First-principles data

[PET-OMAD-S (machine-learned potential)] intermetallic BaZnIn (P6₃/mmc, #194): incompressibility = 32 GPa
[DFT (r2SCAN)] BaHMgSb (P4/nmm, #129): incompressibility = 33 GPa
[DFT-PBEsol] Ba₃SSe₂ (P3̄m1, #164): incompressibility = 42 GPa
[DFT (r2SCAN)] Sc5NbRu8In2 (P2/m): incompressibility = 171 GPa
[PET-OMat-S (machine-learned potential)] lead magnesium selenide Pb₅MgSe₆ (C2/m, #12): incompressibility = 46 GPa
[DFT-PBEsol] Ti4B2SnPb (P2/m): incompressibility = 116 GPa
[PET-MAD-S 1.6 (machine-learned potential)] B1 yttrium monoarsenide: incompressibility = 75 GPa
[vdW-DF-C09] Sr2SiO4 (I4/mmm): incompressibility = 141 GPa
[PET-OMat-S (machine-learned potential)] Zn3HgS3Se (Amm2): incompressibility = 60 GPa
[DFT-PBEsol] lanthanum copper oxide LaCu₂O₄ (I4₁/a, #88): incompressibility = 156 GPa
[DFT (r2SCAN)] intermetallic Ba₄RhAu (C2/m, #12): incompressibility = 13 GPa
[PET-OMat-S (machine-learned potential)] Pb2CdSnTe4 (P-1): incompressibility = 39 GPa
[DFT-PBEsol] intermetallic VCo₂Pb (Fm3̄m, #225): incompressibility = 181 GPa
[DFT (r2SCAN)] Mo3Au2 (I4/mmm), on the lattice of Nb3Au2: incompressibility = 110 GPa
[PET-OMat-S (machine-learned potential)] intermetallic MnAu₆Ag₂ (C2/m, #12): incompressibility = 118 GPa
[SevenNet-l3i5 (machine-learned potential)] YScCu2O4 (P-3m1): incompressibility = 114 GPa
[PET-OMAD-S (machine-learned potential)] Al₄BiP₃ (I4̄2m, #121), constrained to the Ga₄P₃Bi lattice: incompressibility = 74 GPa
[PET-OMat-S (machine-learned potential)] Ti4Ga2S (C2/m): incompressibility = 116 GPa
[DFT-PBEsol] intermetallic TiFeIr₆ (P6̄m2, #187) (remark: not the ground state): incompressibility = 313 GPa
[PET-OMat-S (machine-learned potential)] Cu₂SiTe₃ (Imm2, #44), under 2 GPa pressure: incompressibility = 62 GPa
[DFT (LDA)] intermetallic LaPbBi₂ (P4/mmm, #123): incompressibility = 61 GPa
[PET-OMAD-S (machine-learned potential)] ordered In₀.₅Al₀.₅Se (Cm, #8): incompressibility = 23 GPa
[PET-OMat-S (machine-learned potential)] Pd6NiSn (P4/mmm): incompressibility = 155 GPa
[DFT-PBEsol] NbS (Fm-3m): incompressibility = 180 GPa